Formula & Symmetry & System & Functional & Remark & Result & measured \\
\hline
CrCu$_{2}$ZnN & No. 123 & biaxially strained by -1.5% in the (001) plane & r2SCAN & - & magnetization M 0.6 Bohr magnetons per atom & - \\
SnGeSi$_{8}$ & No. 44 & +1% axial strain in the [001] direction & HSE06 & - & atomic volume 22 Å³ per atom & - \\
In$_{4}$Ga$_{2}$N$_{3}$As$_{3}$ & No. 156 & biaxially strained by +2.25% in the (0001) plane & PBEsol & - & atomic volume 20 Å³ per atom & - \\
Rb$_{2}$MgHgF$_{6}$ & No. 225 & - & PBEsol+D3 & without LO-TO splitting & highest optical phonon frequency at Γ 497 1/cm & - \\
GeSe2 & P21/c & on the lattice of SiSe2 & GW (G0W0@r2SCAN) & - & calculated min. direct gap 2.994 eV & - \\
B1 indium(III) nitride & - & - & rev-vdW-DF2 & - & Poisson's ratio (Hill) 0.246; longitudinal sound velocity v$_{l}$ (polycrystalline) 5.971 km s⁻¹; isotropic aggregate V$_{S}$ 3.466 km s⁻¹; Debye temperature derived from elastic moduli 485.7 K & InN (wurtzite, P63mc): Debye temperature 660 K (calorimetric, calorimetry) \\
Li$_{7}$TaO$_{6}$ & No. 146 & +1.5% shear deformation between [0001] and [11$\bar{2}$0] & DSH & - & calculated min. direct gap 8.004 eV; median optical transition energy 13.09 eV & - \\
Y$_{5}$ScRh$_{3}$Pd$_{3}$ & No. 44 & - & r2SCAN+SOC & - & atomic volume 20 Å³ per atom & - \\